DFT results

Formula & Symmetry & Case & Theory & Remark & Result \\
\hline
the reaction Zn(C2H5)* + RhF6* → Zn(C2H5)F* + RhF5* on Rh(111) & - & - & optB88-vdW//rev-vdW-DF2 & the same calculation in rev-vdW-DF2 missed its lab check; the saddle is only one stage's, and another may be higher; DFT didn't follow the whole path; the top lies below the separated reactants or products & activation barrier from the separately adsorbed reactants -0.40 eV \\
solid Al(thf)Cl3 & - & molecular crystal, space group P21, hypothetical packing copied from the Ga analogue & PBE0-D4//rev-vdW-DF2 & the same calculation in rev-vdW-DF2 missed its lab check on differences between like compounds; melting and decomposition are ignored; this method overstates metal-organics' vapor pressures, on average over tenfold & log10 of the vapor pressure in Pa (25 °C) -1.0; log10 of the vapor pressure in Pa (75 °C) 1.3; log10 of the vapor pressure in Pa (125 °C) 3.1; log10 of the vapor pressure in Pa (175 °C) 4.5; sublimation temperature at a vapor pressure of 1 Torr 369 K \\
single Na atom on defective monolayer h-BN (free-standing, 4-atom vacancy: one N and its three first neighbours) & - & - & RPBE on r2SCAN+rVV10 geometries & the same calculation in r2SCAN+rVV10 missed its lab check & binding energy (at its deepest site, against the free atom, positive if bound) 2.91 eV; energy relative to the free atom (at the transition state for passing through) -2.82 eV; energy relative to an adatom on the pristine sheet (at its deepest site) -2.93 eV; energy relative to an adatom on the pristine sheet (at the transition state for passing through) -2.85 eV \\
(110) surface of silicon with every outermost atom terminated by a single hydrogen atom & - & etch step (*Si)(*SiH)SiF2 + HCl(g) → (*Si)SiClF2 + *SiH2 (HCl breaking the Si-Si chain bond; once the site has reacted with 1 HF), 1.25 nm² supercell & r2SCAN+rVV10 & - & Si-Cl distance at the transition state (a bond that the reaction forms) 2.60 Å; Si-H distance at the transition state (a bond that the reaction forms) 1.76 Å; Cl-H distance at the transition state (a bond that the reaction breaks) 1.67 Å; Si-Si distance at the transition state (a bond that the reaction breaks) 2.69 Å; lower bound on the transition state's imaginary frequency 679 cm-1 \\
an O vacancy with added H and F near the interface of amorphous SiO2 on amorphous InGaZnO4 & - & 1.3 Å into the amorphous InGaZnO4 from interface 1 & DFT-HSE06 & one site in one model; a lower structure may be missing; not checked against measurements & passivation reaction energy (negative if exothermic) exchanging atoms with H2 molecules and F2 molecules (Fermi level at mid-gap of amorphous InGaZnO4) -4.85 eV; passivation reaction energy (negative if exothermic) from HF (Fermi level at mid-gap of amorphous InGaZnO4) -1.95 eV \\
solid Sn(StBu)4 & - & P$\bar{4}$21c phase, molecular solid, 2 formula units in each primitive cell & r2SCAN-D4//rev-vdW-DF2 & the same calculation in rev-vdW-DF2 missed its lab check on differences between like compounds & static sublimation energy (no vibrations) 118.4 kJ/mol; sublimation enthalpy at 298 K 114.9 kJ/mol; D4 dispersion part of the static sublimation energy 85.6 kJ/mol \\
the reaction cyclo[C(CH2)CHCHCHCH]* + O* → cyclo[C(CH)CHCHCHCH]* + OH* on Ir(111) & - & - & rev-vdW-DF2 & this method missed its lab check & activation barrier from the separately adsorbed reactants 1.56 eV \\
conversion of [Ge(OH)$_{4}$] to [Ge(C$_{2}$H$_{3}$O$_{2}$)(OH)$_{3}$(H$_{2}$O)] by uptake of one C$_{2}$H$_{4}$O$_{2}$ molecule in water & - & ligand, in any protonation state: acetate & PBE0-D3(BJ)/SMD//B3LYP-D4 with no outer waters & not checked against measurements, and ωB97M-V/SMD's mean absolute error on binding constants is 8.1 log units & log10 of the equilibrium constant at 25 °C -5.9 \\
bare SrO-terminated tetragonal SrTiO$_{3}$(001) & - & etch step HCl(g) → Cl (on 2 Sr) + H (on 1 O) (HCl splitting its H-Cl bond, starting over Sr and O), surface unit cell of 1.21 nm² & RPBE//r2SCAN+rVV10 & not checked against measurements & reaction energy (from the separated reactants to the product) -2.27 eV \\
uncovered (111) face of aluminum & - & surface Al atom (bonded to 9 Al, and to Hf of the adsorbate; level with the adsorbate-free surface's top heavy atom; one of 2 alike) beside intact adsorbed HfCl4, coverage = 0.91/nm2 & RPBE ΔSCF on r2SCAN+rVV10 geometries & its lab check passed, but had no case like this & core-level Al 2p3/2 binding energy (from the Fermi level, calibrated to one measured line) 72.46 eV; core-level Al 2p3/2 binding-energy shift (relative to the substrate's own line) -0.18 eV \\
Pca2_1 HfO$_{2}$ (100) slab in vacuum (4 cation layers) & - & bulk P ∥ c, clean slab & r2SCAN+rVV10 & not checked against measurements & effective coordination number in cation layer 1 (counted from the surface, mean of both faces) 4.8; effective coordination number in cation layer 2 (counted from the surface, mean of both faces) 5.9 \\
4H-SiC & P63mc & Hg on Si's site, on the hexagonal site of Si, net spin 3 μB at charge +1 and 2 μB at charge 0 & DFT-r2SCAN & this method missed its lab check & transition level above valence band (+1/0) 0.27 eV; transition level below conduction band (+1/0) 2.33 eV \\
amorphous In-Ga-Zn-O (In:Ga:Zn = 2:1:3) & - & O atom (bonded to 3 In and 1 Ga; 3.62 Å from the defect) at interstitial H (charge +1; as a hydroxyl; nearest metals Ga at 2.4 Å, In at 2.6 Å, In at 2.7 Å, In at 2.8 Å and In at 3.1 Å) & HSE06 on r2SCAN geometries & such values missed their lab check; a learned potential made the glass & quadrupole coupling C_Q of ¹⁷O -3.02 MHz \\
fourth transition state in the aqueous cleavage of the Si-O bond of Si(OH)2F-OSiH3 (a cluster model of SiO2) by water (helped by NH4⁺) & - & 3 further explicit waters, etchant at 1 mol/L, associative path; at this point: Si-O breaks & ωB97M-V/SMD//B3LYP-D4 & - & Si-O Wiberg bond order (bond to the leaving group) 0.23; intrinsic atomic orbital charge on the central Si 1.94 e; intrinsic atomic orbital charge on the leaving O -0.86 e \\
polar Pca2₁ phase of HfO$_{2}$ with 6.25 cat.% Ti & - & (111) layer, 0% biaxial strain, one quasi-random Hf$_{30}$Ti$_{2}$O$_{64}$ structure, lowest polarization-inversion path found with no constraint on the path, 32 formula units & DFT (LDA) & not checked against measurements & switching barrier 49.5 meV per formula unit \\
N(CH$_{3}$)$_{2}$* + H$_{2}$O* → HN(CH$_{3}$)$_{2}$* + OH* on Mo(110) & - & - & harmonic transition-state theory on optB88-vdW//rev-vdW-DF2 & the same calculation in rev-vdW-DF2 missed its lab check on barriers & log10 of the forward rate constant in s⁻¹ (200 °C, per site at unit coverages) 7.8; log10 of the forward rate constant in s⁻¹ (300 °C, per site at unit coverages) 8.6; log10 of the forward rate constant in s⁻¹ (400 °C, per site at unit coverages) 9.1; log10 of the backward rate constant in s⁻¹ (300 °C, per site at unit coverages) 3.7 \\
the Σ13 (320)[001] symmetric tilt grain boundary in CsCl-type RhAl & - & - & DFT-r2SCAN & - & radius of the largest interstitial hole, to the nearest nucleus 2.19 Å \\
short-circuited metal-ferroelectric-metal capacitor of P4mm KNbO$_{3}$(001) with NbO$_{2}$-terminated SrNbO$_{3}$(001) as the metal & - & 17 cation planes thick, ending in KO, cubic perovskite SrNbO3 strained to fit the film, abrupt single-domain model, polarity named as it started & spin-polarized r2SCAN+rVV10 on geometries relaxed without spin & the same calculation in HSE06 missed its lab check; the film lost most of its polarization as it relaxed; sensitive to the k-mesh; carriers spilled into the film in r2SCAN+rVV10, so barriers and fields reflect a pinned band edge, not the interface; rough, as the potential in the film isn't linear & electron barrier (interface that the polarization points away from) -0.46 eV; electron barrier (interface that the polarization points toward) -0.44 eV; hole barrier (interface that the polarization points away from) 2.40 eV; hole barrier (interface that the polarization points toward) 2.39 eV \\
bare NiSi (010) substrate (Pnma axes, b < a, c) & - & C atom (in C5MoO5; bonded to O and Mo; one of 5 alike) of reacted Mo(CO)6 (split into C5MoO5 (on Ni and Si) and CO (on Ni)), coverage = 0.89/nm2 & r2SCAN ΔSCF on r2SCAN+rVV10 geometries & its lab check passed, but had no case like this; the thin slab distorts; the surface is metastable, as it has a lower form; other products may be lower & core-level C 1s binding energy (from the Fermi level, calibrated to one measured line) 286.17 eV \\
amorphous In-Ga-Zn-O (In:Ga:Zn = 1:4:1) & - & O atom (bonded to 1 In, 2 Ga and 1 Zn at 1.86 to 2.33 Å), no defects, quench #1 & DFT-r2SCAN & such values missed their lab check; a learned potential made the glass & quadrupole coupling C_Q of ¹⁷O -3.40 MHz; field-gradient asymmetry η 0.72 \\
gas-phase dissociation AlHMe2⁻ → AlHMe⁻ + CH3 & - & - & ωB97M-V//ωB97X-D3(BJ) & not checked against measurements; the ion is at best metastable & dissociation energy at 0 K 2.55 eV \\
gaseous WF6(PMe3) & - & - & PBE0-D3(BJ) & - & dipole moment 7.46 D; HOMO energy -8.30 eV; computed HOMO-LUMO gap 5.35 eV; zero-point energy 341.4 kJ/mol; standard entropy at 298 K 518 J/(mol K); harmonic wavenumber of the strongest infrared band 668 cm-1 \\
oxygen vacancy with incorporated hydrogen near the interface between amorphous Al$_{2}$O$_{3}$ and the amorphous InGaZn$_{4}$O$_{7}$ beneath it & - & at a depth of 0.2 Å in amorphous InGaZn$_{4}$O$_{7}$ from interface 2 & DFT-HSE06 & one site in one model; a lower structure may be missing; the passivant doesn't stay bonded at the defect; includes a wider rearrangement of the stack; not checked against measurements & binding energy (positive if bound) relative to interstitial H 6.9 Å into the amorphous InGaZn4O7 (Fermi level at the VBM of amorphous InGaZn4O7) 0.26 eV; binding energy (positive if bound) relative to interstitial H 6.9 Å into the amorphous InGaZn4O7 (Fermi level at mid-gap of amorphous InGaZn4O7) 0.26 eV \\
amorphous SiO2 with 4.1 OH per nm² & - & reaction [CH3O3S]* + MoO2Cl2 → Cl* + [CH3O3S]MoO2Cl at a full inhibitor layer of methanesulfonic acid (bound by MeSO3H + OH* → CH3SO3* + H2O; 3.4 per nm²), less one molecule per cell,, 1.45 nm² cell, gas at 10 Pa & transition-state theory on optB88-vdW//r2SCAN+rVV10 & not checked against measurements; one patch of a glass that a learned potential made; the slab has a lower form; with estimated vibrations & log10 of the net rate per site in s⁻¹, ignoring competing reactions (250 °C) -8.2; log10 of the net rate per site in s⁻¹, ignoring competing reactions (400 °C) -6.6; log10 of the net rate per site in s⁻¹, ignoring competing reactions (550 °C) -5.6 \\
originally adsorbate-free Ge(100) with buckled dimer rows in p(2×2) order, with 3.1 HCl nm⁻² added by adsorption & - & removal of one surface atom as GeCl(g), surface unit cell of 1.28 nm² & HSE06//r2SCAN+rVV10 & not checked against measurements; an upper bound & removal energy (at the easiest site found, with any ligands taken from the surface) 4.83 eV \\
atomic O adsorbed on Ru(0001) precovered with 1.3 (EtCp) per nm² & - & 1.59 nm² cell & rev-vdW-DF2 & this method missed its lab check on clean surfaces; the clean surface's cell may differ in width & change in adsorption energy from the clean surface (positive if weaker) -0.04 eV \\
amorphous In-Ga mixed oxide with a molar In-to-Ga ratio of 1:1 & - & O atom (neighbours In at 2.17 Å (which has 5 O), In at 2.20 Å (5 O), In at 2.31 Å (7 O), In at 2.33 Å (6 O); 3.06 Å from the defect) at an O vacancy (charge +1; the missing O was bonded to 3 In and 1 Ga; nearest metals In at 2.1 Å, In at 2.2 Å, In at 2.5 Å, Ga at 3.2 Å and Ga at 3.2 Å) & DFT-r2SCAN & not checked against measurements; a learned potential made the glass; this form is never the stable one in HSE06 & isotropic ¹⁷O hyperfine coupling -49.4 MHz; principal ¹⁷O hyperfine value (smallest in size) -42.3 MHz; principal ¹⁷O hyperfine value (middle in size) -43.1 MHz; principal ¹⁷O hyperfine value (largest in size) -62.9 MHz \\
Al2O3 on cation-terminated In0.5Ga0.5As(001) & - & O atom (bonded to 3 Al at 1.76 to 1.95 Å; 5.8 Å into the amorphous Al2O3 from the interface) in a stack & r2SCAN ΔSCF on HSE06 geometries & atoms' shifts narrowly missed their lab check; one small model of the interface; the alloy is an ordered stand-in & core-level O 1s binding-energy shift (relative to the mean line inside the amorphous Al2O3) -0.07 eV \\
amorphous HfSiO4 & - & one N2 molecule, at one cell's bottleneck, in a ring of 2 Hf, 6 Si and 8 O atoms, centred 1.5 Å from the nearest atom of the undisturbed glass, closest contact N to O 2.46 Å, at the transition state & r2SCAN+rVV10 & a learned potential made the glass; bonds of the glass change & harmonic wavenumber of the guest with the glass held still (highest mode) 2470 cm-1; harmonic wavenumber of the guest with the glass held still (2nd highest mode) 280 cm-1; harmonic wavenumber of the guest with the glass held still (3rd highest mode) 240 cm-1; harmonic wavenumber of the guest with the glass held still (4th highest mode) 180 cm-1; harmonic wavenumber of the guest with the glass held still (5th highest mode) 150 cm-1 \\
gaseous TiClBr & - & name: bromochlorotitanium & binary-encounter-Bethe (BEB) theory on Hartree-Fock orbitals with an ωB97M-V threshold & not checked against measurements; Hartree-Fock's electronic state may differ from DFT's & peak total electron-impact ionization cross section 10.7 Å²; electron energy at the peak of the ionization cross section 66 eV \\
the gas-phase dissociation RhMeCl2 → RhCl2 + CH3 & - & - & B2GP-PLYP-D3(BJ)//ωB97X-D3(BJ) & not checked against measurements; a ground state's spin is unsure & bond dissociation energy at 0 K 2.02 eV \\
bare Cu(111) & - & Cl atom (bonded to Ta, and to Cu of the surface; one of 4 alike) of intact adsorbed TaCl5, coverage 1.14 per nm² & r2SCAN on r2SCAN+rVV10 geometries & - & Bader charge of Cl (ground state) -0.57 e; Bader charge of Cl (with the core hole, counting its charge) -0.03 e; adsorbate's gain of Bader electrons with the core hole (which overstates the charge transfer) 0.70; range of the initial-state Cl 2p3/2 shifts over the like atoms (highest less lowest) 0.21 eV \\